Compound, Space group, Method, Remark, Result
orthorhombic Ca3SnH2 (calcium tin hydride), Cmcm, r2SCAN + spin-orbit coupling, "The undoped crystal's own electrons and holes change the coefficient by 10 μV/K or more up to 10¹⁹ per cm³ at 600 K and up to 10²⁰ at 900 K, and the second set's often at heavier doping and lower temperature too. Those values, of which some even have their sign reversed, hang on the gap, and on giving electrons and holes the same relaxation time. r2SCAN usually makes a gap too narrow. HSE06 gives these bands a gap of 0.51 eV", equilibrium electron-hole pair density of the undoped crystal at room temperature 1.1e+16 cm^-3; equilibrium electron-hole pair density of the undoped crystal at 600 K 1.2e+18 cm^-3; equilibrium electron-hole pair density of the undoped crystal at 900 K 8.9e+18 cm^-3
monoclinic SbAsSe3, P2_1/m, HSE06 + spin-orbit coupling, -, equilibrium electron-hole pair density of the undoped crystal at room temperature 6.5e+14 cm^-3; equilibrium electron-hole pair density of the undoped crystal at 600 K 4e+17 cm^-3; equilibrium electron-hole pair density of the undoped crystal at 900 K 5.4e+18 cm^-3
monoclinic GeSb4S7, P2_1/m, r2SCAN + spin-orbit coupling, "The undoped crystal's own electrons and holes change the coefficient by 10 μV/K or more up to 10¹⁸ per cm³ at 900 K, and the second set's often at heavier doping and lower temperature too. Those values hang on the gap, and on giving electrons and holes the same relaxation time. r2SCAN usually makes a gap too narrow. HSE06 gives these bands a gap of 1.58 eV", equilibrium electron-hole pair density of the undoped crystal at 600 K 6.3e+14 cm^-3; equilibrium electron-hole pair density of the undoped crystal at 900 K 6.9e+16 cm^-3
tetragonal SrS3 (strontium trisulfide), P-42_1m, r2SCAN + spin-orbit coupling, -, equilibrium electron-hole pair density of the undoped crystal at 900 K 3.7e+15 cm^-3